{"formula": "CHNH adsorbed on N/Ti-terminated TiN(100)", "xc": "rev-vdW-DF2", "closest C(ads)–Ti(surf) contact [Å]": 2.24, "closest N(ads)–Ti(surf) contact [Å]": 2.21, "intra-adsorbate C–H bond length [Å]": 1.11, "intra-adsorbate C–N bond length [Å]": 1.30, "intra-adsorbate N–H bond length [Å]": 1.03}